DFT results

According to DFT-r2SCAN, SrPdSiGe₂ [Fmm2, orthorhombic] has a unit-cell edge length a of 6.284 angstrom, a b-axis length of 6.308 angstrom, a length of lattice vector c of 10.04 angstrom, a ρ of 6.132 g/cm3, a mean nearest-neighbor separation of 2.641 angstrom and an average bond length from Sr to its 18 closest atoms of 3.414 angstrom.